First-principles data

When HfSn$_2$GeO$_8$ (P$\bar{1}$, triclinic) is calculated with SCAN (remark: doubtful: it includes the strain energy of another functional's geometry), the ΔH$_{mix}$ relative to HfSn$_3$O$_8$ (C2/m) and HfGe$_3$O$_8$ (C2/m) is 15.98 meV/atom.